With r²SCAN shifted to the HSE06 gap, we obtain for CaLa4Si3O13 [P63] a refractive index extrapolated to infinite wavelength of 1.82, a high-frequency dielectric constant of 3.33, an index of refraction at 589 nm of 1.85, a zero-frequency electronic birefringence Δn(0) of 0.013, an optical birefringence at 589 nm of 0.014 and a ν_d of 54. When CaLa4Si3O13 (P63/m) is measured, the refractive index is 1.823 (single crystal, along c, Nd-doped laser crystal).